According to RPBE//rev-vdW-DF2, splitting of chemisorbed TaCl4 into adsorbed TaCl3 and a chlorine adatom on Al-terminated Al3Ta(110) (remark: this method puts whole depositions too far uphill; the program warned about an electronic state) has an energy of reaction with all species adsorbed separately of -0.04 eV.

According to r²SCAN+rVV10//rev-vdW-DF2, Mo(CO)6 adsorbed on the Mo(110) surface precovered with 4.6 × 10^14 CO/cm² (slab area 1.75 × 10⁻¹⁴ cm² per cell) (remark: the same calculation in rev-vdW-DF2 missed its lab check on clean surfaces) has an adsorption energy, with more negative values meaning stronger binding of -4.78 eV and a coverage-induced change in adsorption energy from the clean surface (positive if weaker) of 0.48 eV.